Compound; Case; Method; Remark; Lattice thermal conductivity perpendicular to the c axis at 300 K [W/(m K)]; κL ∥ c at 300 K [W/(m K)]
4H-silicon carbide; Mg substitutional on C (MgC), 4H, Mg_C(k), q = 0, relaxed to an off-site Mg_i–V_C-like geometry, n_def = 1×10²⁰ cm⁻³; r2SCAN + T-matrix and Boltzmann transport; this method missed its lab check; 171; 154